DFT results

monoclinic ScTi2LaO6 in #8; r²SCAN; density of states N(E) averaged over approximately E_F ± 0.2 eV: 0.356 states/eV per atom
cubic AlMn in #221, fixed MnRh cell; PBE; density of states N(E) averaged over approximately E_F ± 0.2 eV: 0.994 states/eV per atom; ⟨v_F⟩: 2.648 10⁵ m/s; electron spin polarization in an energy window around E_F: -80.31 %; maximum atom-resolved spin moment: 1.887 μ_B; vs expt.: unstrained AlMn (τ, P4/mmm): ordered moment = 1.94 μB (for Mn)
orthorhombic Nb3Zr in #65, -1.2% (001) biaxial strain; PBEsol; density of states N(E) averaged over approximately E_F ± 0.2 eV: 1.572 states/eV per atom; ⟨v_F⟩: 3.606 10⁵ m/s; energy difference ΔE with respect to the unstrained lattice: 1.656 meV per atom; half-trace of the in-plane stress tensor (compression negative): -1.159 GPa
hexagonal Au5Sr in #191, uniaxial [0001] strain of -0.75%; PW91; density of states N(E) averaged over approximately E_F ± 0.2 eV: 0.368 states/eV per atom
cubic SnAuAg2 in #225, fixed Ag2NiSn cell; LDA; density of states N(E) averaged over approximately E_F ± 0.2 eV: 0.247 states/eV per atom; ⟨v_F⟩: 11.72 10⁵ m/s
trigonal CoRu in #156, +2% (0001) biaxial strain, out-of-plane dimension fixed; PBEsol; density of states N(E) averaged over approximately E_F ± 0.2 eV: 1.107 states/eV per atom; electron spin polarization in an energy window around E_F: -4.09 %; maximum atom-resolved spin moment: 1.498 μ_B; energy difference ΔE with respect to the unstrained lattice: 19.47 meV per atom; half-trace of the in-plane stress tensor (compression negative): 12.31 GPa
Ru2CoRh in Pmm2; LDA (remark: not the ground state); density of states N(E) averaged over approximately E_F ± 0.2 eV: 1.180 states/eV per atom; ⟨v_F⟩: 3.425 10⁵ m/s; electron spin polarization in an energy window around E_F: 5.36 %; maximum atom-resolved spin moment: 0.949 μ_B
A15 PtTi3, ε = +3% along [111], all other strain components zero; LDA; density of states N(E) averaged over approximately E_F ± 0.2 eV: 1.290 states/eV per atom
monoclinic Hf6CN3 in #6, -0.75% (100) biaxial strain; LAK; density of states N(E) averaged over approximately E_F ± 0.2 eV: 0.313 states/eV per atom
trigonal Ta3Hf3C4 in #156; PBE; density of states N(E) averaged over approximately E_F ± 0.2 eV: 0.456 states/eV per atom
tetragonal Ni2MnCo2Fe5 in #123; PBEsol; density of states N(E) averaged over approximately E_F ± 0.2 eV: 1.233 states/eV per atom; electron spin polarization in an energy window around E_F: -43.32 %; maximum atom-resolved spin moment: 2.682 μ_B
WCS in C2/m; r²SCAN; density of states N(E) averaged over approximately E_F ± 0.2 eV: 0.382 states/eV per atom
Ir2Au2Ga3Al3 in Pm, +1.6% uniaxial strain along [001]; rSCAN; density of states N(E) averaged over approximately E_F ± 0.2 eV: 0.195 states/eV per atom
monoclinic ZrHfSe2Te2 in #6; optB88-vdW; density of states N(E) averaged over approximately E_F ± 0.2 eV: 0.147 states/eV per atom
monoclinic Ti5CN4 in #12, -3% (001) biaxial strain, out-of-plane dimension fixed; LDA; density of states N(E) averaged over approximately E_F ± 0.2 eV: 0.329 states/eV per atom
trigonal ordered Sn0.5Ge0.5Se2 in #164, -1% (0001) biaxial strain; LDA; density of states N(E) averaged over approximately E_F ± 0.2 eV: 0.172 states/eV per atom
InBNSb in R3m; PBEsol; density of states N(E) averaged over approximately E_F ± 0.2 eV: 0.139 states/eV per atom
orthorhombic TaScH2 in #47; PBE; density of states N(E) averaged over approximately E_F ± 0.2 eV: 0.371 states/eV per atom; ⟨v_F⟩: 3.533 10⁵ m/s
monoclinic In2Au3Pd2Sb3 in #10; PBEsol; density of states N(E) averaged over approximately E_F ± 0.2 eV: 0.406 states/eV per atom
NbMoS4 in R3m, -0.8% uniaxial strain along [1-100]; PBE+D3(BJ); density of states N(E) averaged over approximately E_F ± 0.2 eV: 0.413 states/eV per atom; energy difference ΔE with respect to the unstrained lattice: 0.751 meV per atom; uniaxial normal stress (compression negative): -1.519 GPa
Co2MoVP4 in P-6m2; PBEsol; density of states N(E) averaged over approximately E_F ± 0.2 eV: 0.442 states/eV per atom
hexagonal ZrN in #194, +1.5% (10-10) biaxial strain; PBE; density of states N(E) averaged over approximately E_F ± 0.2 eV: 0.294 states/eV per atom; energy difference ΔE with respect to the unstrained lattice: 8.602 meV per atom; half-trace of the in-plane stress tensor (compression negative): 7.488 GPa
B2 AuLu in #221; AM05; density of states N(E) averaged over approximately E_F ± 0.2 eV: 0.479 states/eV per atom; ⟨v_F⟩: 7.196 10⁵ m/s
ThCr2Si2-type Ru2BaAs2; PBEsol; density of states N(E) averaged over approximately E_F ± 0.2 eV: 0.342 states/eV per atom